Simulation summary

compound, system, theory, remark, result
a bilayer of HfSSe (S-Hf-Se from the bottom) on GaSe in AbbA BaC stacking, "sites lettered from the bottom, anions in capitals, strained to a common lattice", rev-vdW-DF2, not checked against measurements, VB edge position relative to E_vac on the upper side -6.035 eV; E_CBM w.r.t. the vacuum above the top surface -5.191 eV
inward diffusion of B at the stepped Ir(211) surface, "1.4 B atoms/nm², from its most stable site on the surface to that up to 2.15 Å deep", BEEF-vdW on rescaled rev-vdW-DF2 geometries, not checked against measurements; the saddle leads to a state with a displaced host atom, ZPE-uncorrected overall barrier 1.65 eV